Calculated properties

According to G0W0@r2SCAN, Sm(OH)3 (space group P6_3/m, No. 176) (remark: 4f levels left out) has a calculated lowest direct QP bandgap (G0W0, before subtracting the exciton binding energy) of 6.67 eV.
At the r2SCAN meta-GGA level, Lu2O2(O2) (space group C2/m, No. 12) shows a high-frequency dielectric constant of 3.97, a lowest optical phonon frequency at Γ of 104 cm-1 and a top of the phonon spectrum at Γ with the LO–TO correction applied of 914 cm-1.